Calculated properties

[r2SCAN meta-GGA] a-InGaZnO₄ model prepared by cooling at 3 K/ps, O atom (neighbours In at 2.07 Å (which has 5 O), In at 2.11 Å (5 O), In at 2.15 Å (6 O); 2.51 Å from the defect) at an O vacancy holding one H (charge -1; as H on metal; the missing O was bonded to 1 In, 1 Ga and 2 Zn; nearest metals Ga at 1.7 Å, Zn at 1.9 Å, In at 2.4 Å, Zn at 2.5 Å and Ga at 3.5 Å) (remark: such values missed their lab check; a learned potential made the glass; it may ionize in a larger cell; metals trap two of the electrons, and in HSE06 such forms are almost never as stable as charge +1): nuclear quadrupole coupling constant C_Q of ¹⁷O = 6.19 MHz, asymmetry parameter of the nuclear quadrupole interaction = 0.18